Simulation summary

monoclinic AcPb2Br2F5 (0 1 0) (C2/m) by DFT-r2SCAN → E_vac − E_VBM 7.5 eV
AlCr2Ti2C3 MAX phase by DFT-r2SCAN → maximum local magnetic moment 1.75 Bohr magnetons, magnetization 0.00 T, magnitude of the spin polarization at the Fermi level 0.00 %, energetic preference for ferromagnetism over the lowest-lying alternative ordering -20 meV per magnetic atom
K31Ga11Te12 (P3) by DFT-r2SCAN → shear elastic modulus 6 GPa, Young's modulus 15 GPa
Ba3Ge2Si2Te (I-42m) by r2SCAN+rVV10 → shear elastic modulus 17 GPa, Young's modulus 45 GPa
monoclinic SbB3N3Cl3 (P21) by r2SCAN+rVV10 → ΔE_f -1.3 eV/atom
NaLaTi2O6 (Pmn21), (011) surface by DFT-r2SCAN → surface energy σ 1.2 J/m^2
tetragonal InTa7Te2 (P4/mmm) by r2SCAN+rVV10 → mean specific surface energy of the Wulff polyhedron 0.63 J/m^2, Wulff area fraction of the main facet family 72 %, degree of flatness of the equilibrium particle shape 4.82, elongation of the equilibrium crystal habit 1, nanoparticle formation energy (size 5 nm) 0.056 eV/atom
MgZnBeTe3 (P61), (11-21) surface by r2SCAN+rVV10 (remark: perhaps lowered by a distortion) → surface energy σ 0.5 J/m^2